Within r2SCAN+rVV10, the reaction B-O-H* + ZrCl4 → B-O-ZrCl3* + HCl (next cycle's ligand exchange; following O-H* + BCl3 → O-BCl2* + HCl and then O-BCl2* + H2O → O-BCl(OH)* + HCl and then O-BCl(OH)* + H2O → O-B(OH)2* + HCl; the grafted B is bonded to one O of the surface) on (101)-oriented alpha-cristobalite SiO2 with a silanol number of 4.9 OH/nm2 (all single silanols) (A_cell = 1.63 nm²) is found to have a saddle-point distance R(H···Cl) of the bond formed in the reaction of 1.42 angstrom, a saddle-point distance R(Zr···O) of the bond formed in the reaction of 2.10 angstrom, a TS bond length of the scissile O-H bond of 1.43 angstrom, a TS bond length of the scissile Zr-Cl bond of 2.73 angstrom and a lower bound on the imaginary barrier frequency ω‡ of 428 cm⁻¹.